Simulation summary

silicon-doped c-BN (F-43m) (Si on 3.12% of N sites, 2.7×10²¹ Si atoms per cm³), periodic array of neutral dopants, at the undoped r2SCAN lattice, site symmetry 3m, no spin-orbit coupling; LAK on r2SCAN geometries (remark: not checked against measurements; another form is close in energy, and other methods may prefer it); calculated mean energy of the second-lowest minority-spin Si p level in the gap (above the valence band edge): 2.92 eV; calculated bottom of the second-lowest minority-spin Si p level in the gap (above the valence band edge): 2.66 eV; calculated top of the second-lowest minority-spin Si p level in the gap (above the valence band edge): 3.14 eV; filling of the second-lowest minority-spin Si p level in the gap: 0.0 %; share on Si of the second-lowest minority-spin Si p level in the gap: 27 %